Simulation summary

## Li$_{2}$GaC$_{3}$ [P$\bar{3}$m1, #164], (0001) surface
r2SCAN results
surface energy: 0.1 J m⁻²

## SrRh$_{2}$Sb$_{2}$ [P4/nmm, #129], (201) surface
r2SCAN results
surface energy: 0.8 J m⁻²

## CsBaCrN3 [Cmce], (010) surface, no spin
r2SCAN results
surface energy: 0.3 J m⁻²

## PdGa [P213], (110) surface
r2SCAN results
surface energy: 1.3 J m⁻²

## zircon-type ScPO$_{4}$, (310) surface
r2SCAN results
surface energy: 0.9 J m⁻²

## MgAlNOF6 [Ima2], (010) surface
r2SCAN+rVV10 results
surface energy: 0.9 J m⁻²

## TaCr$_{2}$ [Fd$\bar{3}$m, #227], (110) surface, ISPIN = 1
r2SCAN+rVV10 results
surface energy: 3.9 J m⁻²

## LiDy2VO6 [Pm], (11-1) surface
r2SCAN results
remark: may be polar
surface energy: 0.9 J m⁻²

## GeO [R3, #146], (11$\bar{2}$0) surface
r2SCAN results
surface energy: 0.4 J m⁻²

## Os$_{8}$Al$_{4}$Ge$_{3}$Si$_{6}$ [Cc, #9], (10$\bar{1}$) surface
PBEsol results
remark: may be polar
surface energy: 2.5 J m⁻²

## Ta$_{3}$N [R$\bar{3}$c, #167], (11$\bar{2}$6) surface
r2SCAN results
surface energy: 2.8 J m⁻²

## AlSb [P42/mnm], (100) surface
r2SCAN+rVV10 results
surface energy: 0.6 J m⁻²

## MnGeP2 [I-42d], (101) surface
r2SCAN results
remark: may be polar
surface energy: 1.2 J m⁻²

## LiPaO$_{3}$ [R3c, #161], (01$\bar{1}$2) surface
r2SCAN results
remark: may be polar
surface energy: 1.5 J m⁻²

## (SF$_{3}$)(BF$_{4}$) [I$\bar{4}$, #82], (321) surface
r2SCAN+rVV10 results
remark: perhaps lowered by a distortion
surface energy: 0.1 J m⁻²

## CdTi$_{2}$O$_{5}$ [Cmcm, #63], (023) surface
r2SCAN results
surface energy: 0.8 J m⁻²